DFT results

Mo2Nb2C3 [Pmn21] was studied in DFT-r2SCAN, where its formation energy equals -0.34 eV/atom.